DFT results

free-standing (001) slab of polar orthorhombic (Pca21) HfO₂ with 6 cation layers, polar axis c, with 1 × (O replaced by 2 Cl) on each face per 26 Å² cell, faces named by its polarization as cut | HSE06 on r2SCAN+rVV10 geometries (remark: not checked against measurements; the film left that phase as it relaxed, and what it became depends on the search) | excess energy per surface area (mean of both faces, relative to the crystal and free HCl and H2O at 0 K): 1.047 J/m² | energy relative to the bulk monoclinic (P21/c) phase and free HCl and H2O at 0 K: 357.8 meV per cation | vacuum level at the polarization's positive face minus that at its negative face: -0.11 eV
free-standing (112) slab of tetragonal (P42/nmc) Hf₀.₅Zr₀.₅O₂ with 5 cation layers, indexed on a 3.6 × 3.6 × 5.2 Å cell, Hf and Zr in alternate planes, bare | HSE06 on r2SCAN+rVV10 geometries (remark: not checked against measurements; the film left that phase as it relaxed, and what it became depends on the search) | excess energy per surface area (mean of both faces, relative to the crystal): 1.525 J/m² | energy relative to the bulk monoclinic (P21/c) phase: 822.8 meV per cation | magnitude of the difference between its faces' vacuum levels: 0.00 eV
a free-standing (101) film of 8 cation layers cut from polar orthorhombic (Pca21) ZrO2, polar axis c, with 4 H2O taken up on each face per 37 Å² cell | one-shot HSE06 on r2SCAN+rVV10 orbitals and geometries (remark: not checked against measurements; includes the effect of the field from its faces' net charge; it may have no barrier to the lower form; only metastable) | excess energy per surface area (mean of both faces, relative to the crystal and free H2O at 0 K): -0.229 J/m² | energy relative to the bulk monoclinic (P21/c) phase and free H2O at 0 K: -3.9 meV per cation